When sulvanite-type Cu3VTe4 (space group P-43m) is calculated with r²SCAN and r²SCAN+rVV10, the high-frequency dielectric constant ε_∞ is 10.7, the lattice contribution to the static dielectric constant is 0.77, the refr. index is 3.27, the birefringence is 0.000, the reflectivity below the band gap is 0.282 and the clamped-ion polarisability is 36.4 Å³ per formula unit.

We ran r2SCAN on CaZrGeO5 (space group No. 2) (600 K) and found that its lattice thermal conductivity κ_L in the a direction is 1.7 W/(m·K), its κ_L,b is 1.9 W/(m·K) and its κ_ph ∥ c is 1.9 W/(m·K).